DFT results

Compound & Symmetry & System & Functional & Result \\
\hline
Ga3Al3As3SbP2 & P31m & Sn substituting for Ga, 1 in 9 & r2SCAN meta-GGA & theoretical max. energy gap near E$_{F}$ 1.187 eV; theoretical HOMO-LUMO energy gap ΔE$_{HL}$ 0.000 eV \\
Co1 Cu1 Ni1 & #107 & (1 1 0) slab, film 7.0 angstroms in thickness & DFT (PBEsol) & surface energy σ 2.5 J m-2 \\